Q: What does TASK give for tetragonal Cs2SrCaI2Br4 in I4/mmm (remark: doubtful)?
A: The hole effective mass m_h* harmonically averaged over directions is 1.603 m_e.

Task: estimate the PBEsol result for Na3La2AcTe6 in C2/m.
Answer: hole effective mass m_h* harmonically averaged over directions 0.824 m_e, G_VRH 15.66 GPa, aggregate Young's modulus Y (VRH) 39.61 GPa, ω_max(Γ) of the simulation cell 149.9 cm^-1, ΔH_mix relative to NaAcTe2 (R-3m) and NaLaTe2 (R-3m) 1.759 meV atom⁻¹ and Poisson's ratio (Hill) 0.265

Q: What does SCAN give for Cd2TeSe in P-4m2?
A: The hole effective mass m_h* harmonically averaged over directions is 0.187 m_e.

Q: What does LDA give for orthorhombic Mg2Cd2Se3S in Pmm2?
A: The hole effective mass m_h* harmonically averaged over directions is 0.525 m_e and the ΔH_mix relative to MgCdS2 (Pmmn) and MgCdSe2 (Pmmn) is 5.104 meV atom⁻¹.

Q: What does HSE06 give for monoclinic Ge3SeTe2 in C2/c (remark: doubtful)?
A: The hole effective mass m_h* harmonically averaged over directions is 0.035 m_e.

Q: What does SCAN give for monoclinic PbB2Se2S2 in C2 (remark: doubtful)?
A: The hole effective mass m_h* harmonically averaged over directions is 0.562 m_e.

Task: estimate the r2SCAN result for monoclinic Mg2CdZnS4 in Cm.
Answer: hole effective mass m_h* harmonically averaged over directions 0.619 m_e

Task: estimate the PBEsol result for trigonal InAl2As2Sb in P3m1.
Answer: hole effective mass m_h* harmonically averaged over directions 0.118 m_e, G_VRH 30.63 GPa, aggregate Young's modulus Y (VRH) 78.38 GPa, c11 105.6 GPa and c12 38.37 GPa